Simulation summary

Calculations on gaseous Mo(CO)4(SMe2) (name: tetracarbonyl(dimethyl sulfide)molybdenum) with binary-encounter-Bethe (BEB) theory on Hartree-Fock orbitals with an ωB97M-V threshold (remark: not checked against measurements; Hartree-Fock's electronic state may differ from DFT's) yield a total electron-impact ionization cross section at 50 eV of 22.7 Å², a total electron-impact ionization cross section at 70 eV of 24.6 Å², a total electron-impact ionization cross section at 100 eV of 24.5 Å², a total electron-impact ionization cross section at 200 eV of 20.1 Å², a total electron-impact ionization cross section at 500 eV of 12.2 Å² and a total electron-impact ionization cross section at 1000 eV of 7.46 Å².